A surface Hf atom (bonded to 4 O, and to 2 C of the adsorbate; 0.8 Å below the adsorbate-free surface's top heavy atom) beside intact adsorbed RuCp2 on clean monoclinic HfO2(001) slab (θ = 0.95 nm⁻²) was studied in PBEsol ΔSCF on r2SCAN+rVV10 geometries (remark: its lab check passed, but had no case like this; the surface is metastable, as it has a lower form; a bond of the surface opens; less sure, as electrons probably drifted into a level that the hole pulls down; less sure for a transition metal in a compound), where its XPS chemical shift of Hf 4f7/2 from the substrate component equals 0.11 eV.